NaInNpBr₆ in P-31c | r²SCAN+rVV10 shifted to the HSE06 gap | n∞ 2.08 | high-frequency dielectric constant 4.32 | refractive index n (λ = 589 nm) 1.62 | long-wavelength Δn 0.017 | birefringence (λ = 589 nm) 0.262 | optical absorption edge at 1 μm⁻¹ (direct transitions only) 1.66 eV
lutetium sesquisulfide (Lu₂S₃) in Pnma | r²SCAN shifted to the HSE06 gap | n∞ 2.69 | high-frequency dielectric constant 7.25 | refractive index n (λ = 589 nm) 2.96 | long-wavelength Δn 0.065 | birefringence (λ = 589 nm) 0.122 | optical absorption edge at 1 μm⁻¹ (direct transitions only) 2.13 eV
CdSb₂F₈ in C2/m | r²SCAN+rVV10 shifted to the HSE06 gap | n∞ 1.67 | high-frequency dielectric constant 2.79 | refractive index n (λ = 589 nm) 1.70 | long-wavelength Δn 0.074 | birefringence (λ = 589 nm) 0.080 | Abbe coefficient 37
RbNaIrCl₆ in P312 | r²SCAN+rVV10 shifted to the HSE06 gap | n∞ 1.86 | high-frequency dielectric constant 3.46 | refractive index n (λ = 589 nm) 1.87 | long-wavelength Δn 0.096 | birefringence (λ = 589 nm) 0.260 | optical absorption edge at 1 μm⁻¹ (direct transitions only) 1.49 eV
Bi₄Sb₂S₉ in C2/c | r²SCAN shifted to the HSE06 gap with spin–orbit coupling | n∞ 3.27 | high-frequency dielectric constant 10.7 | refractive index n (λ = 589 nm) 4.36 | long-wavelength Δn 0.241 | birefringence (λ = 589 nm) 0.618 | optical absorption edge at 1 μm⁻¹ (direct transitions only) 1.87 eV
KLi₂AsSe₄ in I-42m | r²SCAN+rVV10 shifted to the HSE06 gap | n∞ 2.29 | high-frequency dielectric constant 5.25 | refractive index n (λ = 589 nm) 2.47 | long-wavelength Δn 0.070 | birefringence (λ = 589 nm) 0.087 | optical absorption edge at 1 μm⁻¹ (direct transitions only) 2.70 eV
NaSr₂SbBr₈ in P2/m | r²SCAN+rVV10 shifted to the HSE06 gap | n∞ 1.96 | high-frequency dielectric constant 3.84 | refractive index n (λ = 589 nm) 2.05 | long-wavelength Δn 0.033 | birefringence (λ = 589 nm) 0.029 | Abbe coefficient 13
MnGaPa₂O₈ in C2/m | r²SCAN shifted to the HSE06 gap | n∞ 2.12 | high-frequency dielectric constant 4.49 | refractive index n (λ = 589 nm) 2.18 | long-wavelength Δn 0.176 | birefringence (λ = 589 nm) 0.194 | Abbe coefficient 27